Compound & Space group & Theory & Remark & Theoretical band gap [eV] \\
\hline
K$_{3}$SeBrF$_{6}$ & P4/mbm, No. 127 & HSE06 hybrid DFT & - & 5.46 \\
C$_{3}$H$_{9}$Br$_{2}$N & P2$_{1}$/c, No. 14 & r2SCAN+rVV10 & - & 4.80 \\
Rb2PbCdCl6 & Fm-3m & HSE06 hybrid DFT & - & 3.46 \\
C$_{11}$H$_{9}$NO$_{4}$ & P2$_{1}$, No. 4 & HSE06 hybrid DFT & - & 4.06 \\
NiRhIrPd & P4mm, No. 99 & r2SCAN meta-GGA & - & 0.00 \\
NaLa2InSe4 & P2/m & HSE06 hybrid DFT & - & 1.15 \\
LiBaAlAs$_{2}$ & C2/m, No. 12 & HSE06 hybrid DFT & - & 1.28 \\
K$_{5}$Br$_{4}$F & I4/mmm, No. 139 & HSE06 hybrid DFT & - & 5.36 \\
Cs$_{3}$Mo$_{2}$I$_{9}$ & P6$_{3}$/mmc, No. 194 & HSE06 hybrid DFT & - & 2.74 \\
TlSr2YBr8 & P2/m & HSE06 hybrid DFT & - & 4.34 \\
C14H17N3 & P-1 & HSE06 hybrid DFT & - & 3.48 \\
Er5Si3C & P63/mcm & r2SCAN meta-GGA & 4f levels left out & 0.00 \\